DFT results

Formula  Symmetry  Method  Plasma frequency [eV]  Root-mean-square Fermi velocity [×10⁵ m/s]  ρ0λ product [×10⁻¹⁶ Ω m²]  ωp,min [eV]  Plasma frequency along the direction where it is highest [eV]  Product of resistivity and electron mean free path along the most favourable axis [×10⁻¹⁶ Ω m²]
Sc4Cr2In3C3  C2/c  DFT-r2SCAN  3.14  4.40  26.1  0.81  3.81  18.2